| Compound | Space group | System | Method | Remark | ΔE<sub>sub</sub> [eV] |
|---|---|---|---|---|---|
| In5Ga2As7 | P1 | Te substituting for As (site 7 of 7), 1 in 14 | LDA | doubtful: it includes the strain energy of another functional's geometry | 0.35 |
| hP12-WB<sub>2</sub> | P6<sub>3</sub>/mmc, no. 194 | Li<sub>W</sub>, 1-in-16 replacement | HSE06 | doubtful: it includes the strain energy of another functional's geometry | 0.54 |
| chalcopyrite CdSnP2 | I-42d | Ca substituting for Cd, 1 in 8 | LDA | doubtful: it includes the strain energy of another functional's geometry | -1.13 |
| BeHgS2 | P-4m2 | Al substituting for Be, 1 in 8 | PBEsol | - | 0.68 |